{"compound": "zinc-blende BP", "space_group": "F-43m", "method": "vdW-DF3-opt2", "ΔH_f [eV/atom]": -0.45, "expt.": "formation enthalpy -115.5 kJ/mol (cubic, 298 K)"}
{"compound": "Al3BSb4", "space_group": "Amm2, orthorhombic", "method": "MACE-MPA-0+D3(BJ) (machine-learned potential)", "mean atomic volume [Å3/atom]": 26.2}
{"compound": "Nb2Ag", "space_group": "I4/mcm", "method": "r²SCAN+D3(BJ)-ATM", "mean atomic volume [Å3/atom]": 18.1}
{"compound": "Ga3AlPAs3", "space_group": "P3m1, trigonal", "system": "+2% biaxial strain in (0001), no Poisson relaxation", "method": "AM05", "energy difference ΔE with respect to the unstrained lattice [meV/atom]": 9.109, "mean in-plane stress (negative in compression) [GPa]": 3.298}
{"compound": "ZrTiO4Br4", "space_group": "C2", "method": "HSE06+D3(BJ)", "ΔH_f [eV/atom]": -1.61}
{"compound": "Hf2V3Co", "space_group": "R-3m", "method": "DFT-PBEsol", "density of states within about 0.2 eV of the Fermi energy [states/eV per atom]": 0.820, "G_Hill [GPa]": 63.03, "E_VRH [GPa]": 169.1, "second-order elastic constant C11 [GPa]": 249.0, "second-order elastic constant C12 [GPa]": 123.3, "second-order elastic constant C13 [GPa]": 150.7}
{"compound": "Mg2LaYPd2Si4", "space_group": "C222", "method": "DFT-r2SCAN", "density of states within about 0.4 eV of the Fermi energy [states/eV per atom]": 0.240, "highest Γ-point phonon frequency of the simulation cell [1/cm]": 447.0, "E_mix (ref. MgLaPdSi2 and MgYPdSi2, both I-4m2) [meV/atom]": 9.646}
{"compound": "NaAgYInI6", "space_group": "R3, rhombohedral", "system": "biaxial ε_∥ = -2%, (0001) plane", "method": "DFT-r2SCAN", "remark": "without LO-TO splitting", "highest-frequency Γ mode without LO–TO splitting [1/cm]": 162}
{"compound": "Mo2PtNi", "space_group": "P4/mmm", "method": "DFT-PBEsol", "lowest optical-branch frequency at the BZ center (negative for an imaginary mode) [1/cm]": 126.0}
{"compound": "Na2PbI4", "space_group": "Cmmm, orthorhombic", "system": "biaxial ε_∥ = -1.2%, (001) plane", "method": "DFT-r2SCAN", "a [Å]": 9.030, "cell length b [Å]": 12.88, "lattice constant c [Å]": 4.632, "D_calc [g/cc]": 4.692, "nearest-neighbor distance averaged over all atoms [Å]": 3.225, "shortest Na–neighbor distance in the first coordination shell [Å]": 3.219}
{"compound": "Cs4KF5", "space_group": "I4, tetragonal", "method": "r²SCAN-L", "electron effective mass m* [m0]": 0.45}
{"compound": "YNbO4", "space_group": "Cmcm, orthorhombic", "method": "DFT-PBEsol", "lowest optical-branch frequency at the BZ center (negative for an imaginary mode) [1/cm]": 99.64, "ε_∞ (isotropic average)": 3.681, "directionally averaged long-wavelength refractive index": 1.919}
{"compound": "RbSrSbCl6", "space_group": "P312, trigonal", "method": "PET-OMAD-S+D3(BJ) (machine-learned potential)", "remark": "doubtful: it relaxed to a cell whose proportions differ from the given one's by over 8%", "lowest optical-branch frequency at the BZ center (negative for an imaginary mode) [1/cm]": -29.18}
{"compound": "ZrAgGa2", "space_group": "P4/mmm, tetragonal", "system": "biaxial ε_∥ = +3%, (001) plane", "method": "DFT (LDA)", "remark": "doubtful", "energy difference ΔE with respect to the unstrained lattice [meV/atom]": 15.42}
{"compound": "RuRhGaGe", "space_group": "F-43m, cubic", "method": "DFT-PBEsol", "θ_D^el [K]": 361.4}
{"compound": "InAl4SbAs4", "space_group": "Imm2, orthorhombic", "method": "DFT-HSE06", "D_calc [g/cc]": 4.247, "nearest-neighbor distance averaged over all atoms [Å]": 2.511, "a [Å]": 4.144, "cell length b [Å]": 4.144, "lattice constant c [Å]": 29.34, "⟨d_NN⟩ (Sb site, 4-fold coordination) [Å]": 2.624}
{"compound": "cubic BaNbO3", "method": "DFT (LDA)", "ΔH_f [eV/atom]": -3.27}
{"compound": "Pd2PtAl", "space_group": "P4/mmm", "method": "SG4", "density of states within about 0.2 eV of the Fermi energy [states/eV per atom]": 0.485, "⟨v_F⟩ [10⁵ m/s]": 6.148, "G_Hill [GPa]": 68.77, "E_VRH [GPa]": 186.1, "second-order elastic constant C11 [GPa]": 299.9, "second-order elastic constant C12 [GPa]": 137.4}
{"compound": "SiC", "space_group": "Pnnm", "system": "at 3 GPa", "method": "r²SCAN50", "calculated minimum direct band gap [eV]": 5.343, "expt.": "SiC (cubic, F-43m) at ambient pressure: smallest direct gap 6.0 eV (300 K)"}
{"compound": "Sc3N2", "space_group": "P-3m1, trigonal", "method": "DFT-PBEsol", "lowest optical-branch frequency at the BZ center (negative for an imaginary mode) [1/cm]": 153.4}
{"compound": "CdAgCl3", "space_group": "P-31m, trigonal", "system": "keeping the MgAgCl3 lattice", "method": "GW (G0W0 from r²SCAN)", "calculated electronic band gap [eV]": 4.31}
{"compound": "BaSrSb", "space_group": "P4/nmm", "method": "DFT (LDA)", "remark": "doubtful: it includes the strain energy of another functional's geometry", "ΔH_f [eV/atom]": -0.84}
{"compound": "PbGe", "space_group": "Pmma", "method": "DFT-r2SCAN", "density of states within about 0.2 eV of the Fermi energy [states/eV per atom]": 0.246, "⟨v_F⟩ [10⁵ m/s]": 7.651}
{"compound": "Mg2ZnO3", "space_group": "P4/nmm, tetragonal", "system": "uniaxial [100] strain of +3%", "method": "DFT-r2SCAN", "energy difference ΔE with respect to the unstrained lattice [meV/atom]": 6.984, "σ (uniaxial, tension positive) [GPa]": 7.937}
{"compound": "ScInS3", "space_group": "P21/m, monoclinic", "method": "PET-MAD-S 1.6+D3(BJ) (machine-learned potential)", "mean atomic volume [Å3/atom]": 22.3}
{"compound": "CaMg2Ag2", "space_group": "I4/mmm", "system": "-1% biaxial strain in the (100) plane", "method": "DFT-HSE06", "density of states within about 0.2 eV of the Fermi energy [states/eV per atom]": 0.402}
{"compound": "CaLa2InN", "space_group": "P4/mmm", "method": "DFT-HSE06", "second-order elastic constant C33 [GPa]": 106.6, "second-order elastic constant C44 [GPa]": 54.02, "ν_VRH": 0.208, "polycrystalline longitudinal elastic wave velocity v_l [km s⁻¹]": 4.784, "speed of sound (shear waves, polycrystal) [km s⁻¹]": 2.906, "θ_D^el [K]": 322.1}
{"compound": "MoCu4Al3", "space_group": "P4/mmm", "method": "DFT (LDA)", "mean atomic volume [Å3/atom]": 12.7}
{"compound": "MnNi2Pt9", "space_group": "P-3m1, trigonal", "method": "DFT-HSE06", "density of states within about 0.4 eV of the Fermi energy [states/eV per atom]": 0.546, "spin polarization P close to the Fermi level [%]": 1.25, "maximum local spin moment [μ_B]": 4.353}
{"compound": "Al2GeO5", "space_group": "Cmcm, orthorhombic", "method": "rigid-ion Morse (force field)", "remark": "doubtful: it relaxed to a cell whose proportions differ from the given one's by over 8%", "mean atomic volume [Å3/atom]": 9.8}
{"compound": "ScIn2N3", "space_group": "P-3m1, trigonal", "system": "-2.25% biaxial strain in (0001), no Poisson relaxation", "method": "TASK", "calculated minimum direct band gap [eV]": 2.273}
{"compound": "Na2SrGeI6", "space_group": "R3, rhombohedral", "method": "DFT (LDA)", "remark": "doubtful: it includes the strain energy of another functional's geometry", "ΔH_f [eV/atom]": -1.39}